Crystal & Space group & System & Method & Remark & Result \\
\hline
bixbyite In2O3 & Ia-3 & Ga on In's site next to N on O's site, charge +3, spin 1, on the In site with 6 O at a mean 2.19 Å, about C1 symmetry & DD-PBE0 on HSE06 geometries & the ground state is unsure & total spin population on the Ga atoms 0.04 electrons; total spin population on the In atoms 0.03 electrons; total spin population on the N atoms 1.16 electrons; total spin population on the O atoms 0.77 electrons \\
a free-standing (011) film of 8 cation layers cut from polar orthorhombic (Pca21) Hf0.5Zr0.5O2 & - & polar axis c, Hf and Zr in alternate planes, with 3 × (O replaced by 2 F) on each face per 37 Å² cell & r2SCAN+rVV10 & not checked against measurements; the k-mesh can miss a band edge & EA of the negatively polarized surface 5.02 eV; theoretical band gap (counting any surface states) 4.34 eV \\
regular O atom near the interface of nitrided SiO2 on the polar faces of 4H-SiC & - & 1.0 Å into the amorphous SiO2 from interface 1, the Si face, (0001), of 4H-SiC against nitrided SiO2, total charge +1, reaction: H in a bond of the channel → H on the interface's O & r2SCAN & one path at one site in one model; only H's modes are counted; not checked against measurements & zero-point energy correction to the forward activation energy, with hydrogen -0.108 eV; ZPE correction to E$_a$,fwd with D in place of H -0.076 eV; zero-point vibrational energy correction to the reverse activation barrier, ordinary hydrogen (¹H) -0.159 eV; ΔE$_{ZPE}$,rev (D) -0.112 eV; reaction-energy shift from zero-point motion for ¹H 0.051 eV; ZPE correction to ΔE$_{rxn}$ with D in place of H 0.036 eV \\
F on N's site with added H near the interface of Al2O3 on GaN(0001) & - & at a depth of 0.4 Å in GaN, measured from interface 1 between its Ga face (0001) and Al$_2$O$_3$ & HSE06 & one site in one model; includes a wider rearrangement of the stack; not checked against measurements & binding energy (bound if positive) versus interstitial H at a depth of 5.1 Å in GaN, Fermi energy at the CBM of GaN 1.27 eV \\
amorphous multicomponent oxide with In, Ga and Zn cations in a mole ratio of 1:2:1 & - & Ga atom (bonded to 4 O; 3.48 Å from the defect) at interstitial H (charge -1; as H on metal; nearest metals Ga at 1.6 Å, In at 2.1 Å, Zn at 2.9 Å, Zn at 3.4 Å and Zn at 3.4 Å) & r2SCAN & not checked against measurements; a learned potential made the glass; usually not the lowest form at this charge; includes a lasting rearrangement of the glass; without the cell's charged background, about 0.2 eV higher per unit of positive charge; with the core hole its sign may differ & initial-state Ga 1s core-level binding energy shift relative to the Ga average in the defect-free film -0.17 eV; initial-state ΔBE(Ga 1s) vs. the same atom without the defect 0.13 eV \\
3R-MoS2 & R3m & Ca on Mo's site & DD-RSH-CAM & a further charge may be stable & highest stable charge state 0.00 e \\
aqueous conversion of [ReO2(C6H6O7)(OH)(H2O)] (octahedral, singlet, ligand bound by 1 alcohol O and 1 carboxyl O, protonated at carboxyl O ×2) to [ReO3(C6H7O7)] (trigonal bipyramidal, singlet, ligand bound by 1 alcohol O and 1 carboxyl O, protonated at carboxyl O ×3) & - & balanced by liquid water; ligand, in any protonation state: citrate & ωB97M-V/SMD//B3LYP-D4 with 12 explicit outer waters and a learned potential's vibrations & not checked against measurements; unsure by about 10 kJ/mol; a species may have a lower form & standard Gibbs free energy change at 25 °C 15.0 kJ/mol \\
HfSe$_2$/In$_2$Te$_3$ heterobilayer with polar α-In$_2$Se$_3$-type In$_2$Te$_3$ & - & commensurate 2×2/√3×√3 heterobilayer, twist angle 30°, strain applied to the polar layer, whose dipole points away from HfSe$_2$ on its 6-fold coordinated face & rev-vdW-DF2 & not checked against measurements; sensitive to the choice of valence shells & binding energy between the layers 15.07 meV/Å²; interlayer distance between facing atomic planes 3.390 Å \\